Simulation summary

rhombohedral ordered Sn0.2Ge0.1Si0.7 (space group #160)
functional: vdW-DF2
remark: doubtful: it includes the strain energy of another functional's geometry
formation energy from the elements: 0.2 eV atom⁻¹

rhombohedral Nb3ReS8 (space group #160)
functional: r²SCAN
remark: doubtful: it includes the strain energy of another functional's geometry
formation energy from the elements: -1.1 eV atom⁻¹

WGe2 (space group I4/mmm)
functional: rSCAN
formation energy from the elements: 0.1 eV atom⁻¹

tetragonal NiGa2Se4 (space group #111)
functional: HSE06
formation energy from the elements: -0.6 eV atom⁻¹

rhombohedral InAl4SbAs4 (space group #160)
functional: MS2
formation energy from the elements: -0.4 eV atom⁻¹

orthorhombic ZrMo3B4 (space group #25)
functional: LAK
remark: doubtful: it includes the strain energy of another functional's geometry
formation energy from the elements: -0.6 eV atom⁻¹

rhombohedral Hf3ON (space group #160)
functional: PBEsol
formation energy from the elements: -1.8 eV atom⁻¹

half-Heusler HfPtGe (space group #216)
functional: rev-vdW-DF2
formation energy from the elements: -1.0 eV atom⁻¹

tetragonal Fe4Ga3Ge (space group #123)
functional: SevenNet-l3i5 (machine-learned potential)
formation energy from the elements: -0.1 eV atom⁻¹

cubic ZnGaAl (space group #216)
functional: HSE06
formation energy from the elements: 0.1 eV atom⁻¹

monoclinic K2GeSeTe (space group #11)
functional: r²SCAN
formation energy from the elements: -0.9 eV atom⁻¹

cubic Sr2HgGe (space group #225)
functional: HSE06
remark: doubtful: it includes the strain energy of another functional's geometry
formation energy from the elements: -0.6 eV atom⁻¹